Simulation summary

hybrid DFT (HSE06) run on ScZnAg2 in P4mm, on the lattice of ScAuAg2 finished: density of states within about 0.2 eV of the Fermi level = 0.483 states/eV per atom, mean Fermi velocity = 4.781 10⁵ m/s
PBEsol on HSE06 bands with spin–orbit coupling run on wurtzite zinc telluride in P6_3mc, under +1.2% shear between [11-20] and [0001] finished: electron mobility at 300 K (mean over directions) = 1268 cm²/(V s), hole mobility at 300 K (mean over directions) = 157.3 cm²/(V s) [observed: ZnTe (phase not stated): electron mobility = 340 cm²/(V s) (298 K, measured on illuminated samples); unstrained ZnTe (F-43m): hole mobility = 100 cm²/(V s) (298 K)]
GW (G0W0 from r²SCAN) run on BaBiO2Br in I4mm finished: computed smallest direct gap = 3.463 eV
DFT (PBEsol) run on ordered Sn2.5Ge1.5C in Cm (remark: without LO-TO splitting) finished: highest zone-center phonon frequency = 557 cm⁻¹
DD-RSH-CAM run on MgLu2HfO6 in R3 finished: computed band gap = 7.86 eV
RPA@PBEsol run on Ti2CO in P4/mmm (remark: doubtful: it includes the strain energy of another functional's geometry) finished: formation energy = -1.79 eV per atom
evGW@r²SCAN run on SnPtS2Se2 in C2/m finished: computed smallest direct gap = 2.101 eV
BEEF-vdW run on YAuSi in P63mc finished: formation energy = -0.76 eV per atom
DFT (r2SCAN) run on HfAl5 in Cmmm, under uniaxial strain of +2% in the [001] direction, other dimensions fixed finished: density of states within about 0.2 eV of the Fermi level = 0.532 states/eV per atom, energy relative to the unstrained cell = 2.983 meV/atom, uniaxial stress, positive in tension = 2.968 GPa
DFT (PBEsol) run on Sr4BiTe2Br in I4/mmm finished: formation energy = -1.60 eV per atom
hybrid DFT (HSE06) run on Sr2Ta2O7 in Cmcm, +1.12% shear strain between [100] and [001] finished: computed band gap = 4.42 eV [observed: unstrained Sr2Ta2O7 (Cmcm): band gap = 4.5 eV]
optB88-vdW run on VWO5 in Amm2 finished: density of states within about 0.2 eV of the Fermi level = 0.345 states/eV per atom, spin polarisation near the Fermi level = 79.95 %, largest spin moment on one atom = 0.819 μB
PET-OMat-S (machine-learned potential) run on NaZnAs in P4/nmm finished: volume = 21.0 Å³ per atom
M11 run on AlPS4 in I-4 finished: computed band gap = 8.33 eV
DFT (r2SCAN) run on WPt5Al4 in P4/mmm finished: volume = 14.5 Å³ per atom
EAM (force field) run on Ti3Pd5 in P4/mmm (remark: doubtful: it relaxed to a cell whose proportions differ from the given one's by over 8%) finished: volume = 16.4 Å³ per atom